DFT results

Ni2Si in Pnma, (010) surface, 7.4 Å film | PBEsol | surface energy 2.27 J m-2
(100)-oriented orthorhombic TiNiSi surface, 6.2 Å film | MACE-MPA-0 (machine-learned potential) | surface energy 2.62 J m-2
WN (tungsten mononitride) in #186, (10-10)-oriented surface, 10.1 Å film | rev-vdW-DF2 | surface energy 1.51 J m-2
(100)-oriented tetragonal hafnia surface, 8.9 Å film | LDA (remark: doubtful: it includes the strain energy of another functional's geometry) | surface energy 1.86 J m-2
MgCdS2 in P3m1, (11-20) surface, 8.2 Å film | PBEsol | surface energy 0.48 J m-2
rutile MoO2 in P42/mnm, (001) surface, 6.7 Å film | PBEsol | surface energy 1.75 J m-2
(11-20)-oriented GeSiCSn surface in #160, 5.6 Å film | PBE (remark: doubtful: it includes the strain energy of another functional's geometry) | surface energy 1.08 J m-2
(11-20)-oriented Al2NP surface in #156, 8.6 Å film | LDA (remark: doubtful: it includes the strain energy of another functional's geometry) | surface energy 0.52 J m-2
Al2GeSiO7 in Cm, (010) surface, 7.8 Å film | SevenNet-l3i5+D3(BJ) (machine-learned potential) | surface energy 1.76 J m-2
alpha-cristobalite SiO2 in P41212, (100) surface, 7.6 Å film | LDA (remark: doubtful: it includes the strain energy of another functional's geometry) | surface energy 0.43 J m-2; vs experiment: SiO2 (amorphous): mean surface energy 0.27 J/m² (surface enthalpy)
(100)-oriented TiMo surface in #65, 7.9 Å film | r2SCAN (remark: doubtful: it includes the strain energy of another functional's geometry) | surface energy 2.59 J m-2
(11-20)-oriented TiCu surface in #187, 6.8 Å film | BLYP (remark: doubtful: it includes the strain energy of another functional's geometry) | surface energy 1.31 J m-2
(001)-oriented rock-salt magnesium selenide surface in #225, 16.3 Å film | PBE (remark: doubtful: it includes the strain energy of another functional's geometry) | surface energy 0.30 J m-2
FeB-type HfSi in Pnma, (010) surface, 7.5 Å film | rev-vdW-DF2 (remark: doubtful: it includes the strain energy of another functional's geometry) | surface energy 2.16 J m-2
(11-20)-oriented NbSiC2 surface in #160, 8.0 Å film | PBEsol | surface energy 1.94 J m-2
MoRu3 in P63/mmc, (0001) surface, 8.6 Å film | LDA | surface energy 2.93 J m-2